triclinic HgTl2CaF6 (P1) was studied in HSE06, where its a equals 6.358 Å, its b-axis lattice constant equals 6.331 Å and its unit-cell parameter c equals 6.344 Å. Within r2SCAN, a Ca_Cu center in stannite ZnCu2SiTe4 (I-42m) (1 out of 8) is found to have an a of 6.064 Å, a unit-cell parameter c of 12.10 Å, a doped-site bond distance d_avg, averaged over the 4 nearest neighbours of 2.949 Å and a change in cell volume per atom of 4.622 %. Within r2SCAN, a Si_As center in tetragonal Pt2BaAs2 (I4/mmm) (1 out of 10) is found to have an a of 4.692 Å, a unit-cell parameter c of 9.882 Å, a doped-site bond distance d_avg, averaged over the 4 nearest neighbours of 2.417 Å and a change in cell volume per atom of -0.411 %. In experiments on SnPbO3 (phase not stated), the density is 8.1 g/cm³. Within r2SCAN, monoclinic SnPbO3 (C2/m) is found to have an a of 14.31 Å, a b-axis lattice constant of 3.257 Å, a unit-cell parameter c of 7.639 Å, a calculated density of 7.979 g/cm3, an average nearest-neighbour interatomic distance of 2.100 Å and a conventional-cell β of 119.0 degrees. Within r2SCAN, a Cd_Ru center in rutile-type RuO2 (25% Cd doping) is found to have an a of 4.588 Å, a unit-cell parameter c of 3.164 Å, a doped-site bond distance d_avg, averaged over the 6 nearest neighbours of 2.190 Å and a change in cell volume per atom of 6.787 %. Within r2SCAN, ZrCu2Ga (Fm-3m) is found to have an a of 6.181 Å. Within PBEsol, a (010) film of TiSiO4 (about 9 Å thick (on the ordered crystal's own axes)) is found to have an a of 5.159 Å, a b-axis lattice constant of 5.214 Å, an average nearest-neighbour interatomic distance of 1.758 Å and a thickness between the outermost atoms of 8.398 Å. Within r2SCAN, triclinic AlCa2GeAs (P-1) is found to have an a of 4.271 Å, a b-axis lattice constant of 6.599 Å and a unit-cell parameter c of 8.739 Å. A Cu_Co center (site 2 of 2) in trigonal Co2CaP2 (P3_221) (1 out of 12) was studied in r2SCAN, where its a equals 6.374 Å, its unit-cell parameter c equals 6.565 Å, its doped-site bond distance d_avg, averaged over the 4 nearest neighbours equals 2.252 Å and its change in cell volume per atom equals 1.845 %. Within r2SCAN, Pd substituting for Pt in PtZn7 (Fm-3m) (25% Pd) is found to have an a of 7.645 Å and a change in cell volume per atom of -0.077 %. Within HSE06, a P_O center in tetragonal Li2O (P4_2/mnm) (1 out of 8) is found to have an a of 4.473 Å, a unit-cell parameter c of 3.125 Å, a doped-site bond distance d_avg, averaged over the 6 nearest neighbours of 2.292 Å and a change in cell volume per atom of 12.30 %. Within r2SCAN, a Cr_Cu center (site 2 of 3) in γ-MoCuO4 (P-1) (1 out of 6) is found to have an a of 6.355 Å, a b-axis lattice constant of 7.843 Å, a unit-cell parameter c of 9.606 Å, a doped-site bond distance d_avg, averaged over the 5 nearest neighbours of 1.950 Å and a change in cell volume per atom of -1.346 %. A Si_Ga center (site 1 of 2) in monoclinic AlGaN2 (Cm) (25% Si doping) was studied in r2SCAN, where its a equals 11.48 Å, its b-axis lattice constant equals 3.153 Å, its unit-cell parameter c equals 5.399 Å, its doped-site bond distance d_avg, averaged over the 4 nearest neighbours equals 1.779 Å and its change in cell volume per atom equals -0.733 %. Within PBEsol, Zn substituting for Ni in RuCoNi (I4mm) (1 in 9) is found to have an a of 2.557 Å, a unit-cell parameter c of 10.52 Å, a doped-site bond distance d_avg, averaged over the 12 nearest neighbours of 2.566 Å and a change in cell volume per atom of 0.812 %. A Ti_Hf center in monoclinic HfS3 (P2_1/m) (1 out of 8) was studied in r2SCAN+D3(BJ), where its a equals 5.085 Å, its b-axis lattice constant equals 3.571 Å, its unit-cell parameter c equals 8.956 Å, its doped-site bond distance d_avg, averaged over the 8 nearest neighbours equals 2.540 Å and its change in cell volume per atom equals -1.063 %. A Zn_Ca center in rhombohedral Ca3N2 (R-3c) (1 out of 18) was studied in r2SCAN, where its a equals 6.138 Å, its unit-cell parameter c equals 16.44 Å, its doped-site bond distance d_avg, averaged over the 4 nearest neighbours equals 2.475 Å and its change in cell volume per atom equals -1.612 %. tetragonal CoTa4P (P4/mcc) was studied in r2SCAN, where its a equals 6.111 Å and its unit-cell parameter c equals 4.963 Å. Within r2SCAN+rVV10, a N_S center (4-fold site) in orthorhombic SnS (Amm2) (1 out of 12) is found to have an a of 3.817 Å, a b-axis lattice constant of 9.321 Å, a unit-cell parameter c of 8.473 Å, a doped-site bond distance d_avg, averaged over the 4 nearest neighbours of 2.210 Å and a change in cell volume per atom of -1.913 %. Within r2SCAN, a Zr_Mg center in antifluorite Mg2Si (2.5% Zr doping) is found to have an a of 6.340 Å, a doped-site bond distance d_avg, averaged over the 4 nearest neighbours of 2.701 Å and a change in cell volume per atom of 0.078 %. Within r2SCAN, tetragonal Pd5LaCaAs2 (P4/mmm) is found to have an a of 4.337 Å and a unit-cell parameter c of 8.842 Å. A Br_I center in monoclinic SbSeI (P2_1/c) (1 out of 12) was studied in rev-vdW-DF2, where its a equals 4.133 Å, its b-axis lattice constant equals 10.48 Å, its unit-cell parameter c equals 8.710 Å, its doped-site bond distance d_avg, averaged over the 2 nearest neighbours equals 2.997 Å and its change in cell volume per atom equals -0.673 %. A Se_O center (next to 1 Bi and 2 Mg) in monoclinic Bi2MgO4 (C2/m) (1 out of 16) was studied in HSE06, where its a equals 11.06 Å, its b-axis lattice constant equals 3.661 Å, its unit-cell parameter c equals 6.772 Å, its doped-site bond distance d_avg, averaged over the 3 nearest neighbours equals 2.820 Å and its change in cell volume per atom equals 11.78 %. Sb substituting for P in Y2VPO8 (I-4m2) (1 in 4) was studied in r2SCAN, where its a equals 7.064 Å, its unit-cell parameter c equals 6.244 Å, its doped-site bond distance d_avg, averaged over the 4 nearest neighbours equals 1.861 Å and its change in cell volume per atom equals 2.455 %. Hf substituting for Lu in KLi2LuSb2 (P-3m1) (1 in 4) was studied in r2SCAN, where its a equals 4.607 Å, its unit-cell parameter c equals 8.587 Å, its doped-site bond distance d_avg, averaged over the 12 nearest neighbours equals 3.142 Å and its change in cell volume per atom equals -1.627 %. Within r2SCAN, rhombohedral NiPtIr2La6 (R3) is found to have an a of 7.210 Å and a unit-cell parameter c of 19.94 Å. A S_O center (site 2 of 3) in orthorhombic Mg3CaO4 (Pmmm) (1 out of 16) was studied in r2SCAN, where its a equals 3.126 Å, its b-axis lattice constant equals 4.505 Å, its unit-cell parameter c equals 6.261 Å, its doped-site bond distance d_avg, averaged over the 6 nearest neighbours equals 2.376 Å and its change in cell volume per atom equals 4.820 %. Within r2SCAN, Ca8Y (I4/mmm) is found to have an a of 11.67 Å, a unit-cell parameter c of 5.530 Å, a calculated density of 1.807 g/cm3, an average nearest-neighbour interatomic distance of 3.836 Å and a minimum nearest-neighbour distance of 3.822 Å. Cd substituting for Al (11-fold site) in Cu2Al3 (P-3m1) (1 in 18) was studied in r2SCAN, where its a equals 4.121 Å, its unit-cell parameter c equals 5.003 Å, its doped-site bond distance d_avg, averaged over the 11 nearest neighbours equals 2.782 Å and its change in cell volume per atom equals 1.315 %. An Al_Zr center in monoclinic TiZrSe4 (P2/m) (1 out of 4) was studied in r2SCAN+D3(BJ), where its a equals 6.006 Å, its b-axis lattice constant equals 3.646 Å, its unit-cell parameter c equals 6.331 Å, its doped-site bond distance d_avg, averaged over the 6 nearest neighbours equals 2.559 Å and its change in cell volume per atom equals -2.502 %. Within PBEsol, KHSe3 (P-1) is found to have an a of 6.325 Å, a b-axis lattice constant of 6.420 Å and a unit-cell parameter c of 6.476 Å. A Pd_Cu center in stannite-type SnCdCu2S4 (1 out of 8) was studied in r2SCAN, where its a equals 5.581 Å, its unit-cell parameter c equals 10.98 Å, its doped-site bond distance d_avg, averaged over the 4 nearest neighbours equals 2.403 Å and its change in cell volume per atom equals 0.876 %. Within r2SCAN, Ca3Cu8Ga3 (P-1) is found to have an a of 4.202 Å, a b-axis lattice constant of 7.797 Å and a unit-cell parameter c of 7.995 Å.